r2SCAN meta-GGA run on ThRhH6 (space group R-3m) finished: width of hyperbolic range = 0.00 eV, mean interband ε2 from 800 to 2500 nm = 8.6
r2SCAN meta-GGA run on orthorhombic SrPdZn2Ga (space group Imm2, orthorhombic) finished: width of hyperbolic range = 0.00 eV, mean interband ε2 from 800 to 2500 nm = 33